compound  space group  system  method  remark  surface energy σ [J m-2]
scandium sesquioxide(10-11) surface  R-3c  t_film = 8.9 Å  GGA-PBE  -  1.65
B2 MgRh(110) surface  -  t_film = 11.0 Å  DFT-LDA  doubtful: it includes the strain energy of another functional's geometry  1.84
ilmenite NiTiO3  R-3  (0001) surface, 4.5 Å film  PET-OMat-S (machine-learned potential)  not the ground state  1.75
SrCdSbF  P4/nmm  (100) surface, 4.4 Å film  PET-MAD-S 1.6 (machine-learned potential)  -  0.56
YPaO4  I41/amd  (110) surface, 7.5 Å film  SCAN  doubtful: it includes the strain energy of another functional's geometry  1.39
WRuO4  Cmmm  (010) surface, 10.3 Å film  PET-OMAD-S (machine-learned potential)  -  1.23
CoPdGeSi(001) surface  P2_1  t_film = 4.7 Å  GGA-PBEsol  -  1.28
monoclinic copper difluoride(001) surface  -  t_film = 11.7 Å  PET-MAD-S 1.6 (machine-learned potential)  -  0.83
HfTa2C3  Immm  (010) surface, 4.5 Å film  r²SCAN  -  1.94
MgFeO2(11-20) surface  R-3m  t_film = 7.4 Å  MACE-MPA-0 (machine-learned potential)  -  1.58
Li2SbNbO6(010) surface  Amm2  t_film = 13.3 Å  PW91  doubtful: it includes the strain energy of another functional's geometry  0.11
titanium(II) selenide(001) surface  Pnma  t_film = 12.5 Å  optB86b-vdW  doubtful: it includes the strain energy of another functional's geometry  1.40
MgZnNF(11-20) surface  P-6m2  t_film = 3.5 Å  PW91  doubtful: it includes the strain energy of another functional's geometry  0.52
rutile vanadium(IV) oxide(100) surface  P4_2/mnm  t_film = 9.1 Å  GGA-PBEsol  -  0.71
GeSi2N4(010) surface  P2_1/m  t_film = 4.5 Å  PET-MAD-S 1.6 (machine-learned potential)  -  2.84
TiTa(010) surface  Cmmm  t_film = 6.9 Å  EAM (force field)  -  1.66